Simulation summary

SrRh3Si7 [R-3c] by r2SCAN -> mean Sr Bader volume 15.2 Å3, mean Rh Bader volume 18.8 Å3, mean Si Bader volume 14.2 Å3
Pr5Ni6In11 [Cmmm] by r2SCAN -> mean Pr Bader volume 21.8 Å3, mean Ni Bader volume 17.3 Å3, mean In Bader volume 23.7 Å3
Ga₃V₂Ti₂ [Cmmm] by r2SCAN -> mean Ti Bader volume 11.9 Å3, mean V Bader volume 12.5 Å3, mean Ga Bader volume 18.0 Å3
Hf₄C₂Sb [Cmcm] by r2SCAN -> mean Hf Bader volume 14.2 Å3, mean C Bader volume 15.2 Å3, mean Sb Bader volume 28.6 Å3
Ta2Nb3W3 [Immm] by r2SCAN -> mean Ta Bader volume 16.8 Å3, mean Nb Bader volume 14.8 Å3, mean W Bader volume 19.7 Å3
V₃PtO₉ [C2/c] by r2SCAN -> mean Pt Bader volume 12.8 Å3, mean V Bader volume 7.9 Å3, mean O Bader volume 16.7 Å3
Pt₃RuPu₂Si₄ [P-4m2] by r2SCAN -> mean Pu Bader volume 19.5 Å3, mean Ru Bader volume 18.5 Å3, mean Pt Bader volume 22.9 Å3, mean Si Bader volume 11.4 Å3
sylvanite AuAgTe₄ by r2SCAN+rVV10 -> mean Ag Bader volume 21.5 Å3, mean Au Bader volume 23.9 Å3, mean Te Bader volume 31.2 Å3